Calculated properties

We ran r²SCAN on Cu3Au-type GeMn3 and found that its formation enthalpy is -0.13 eV atom⁻¹.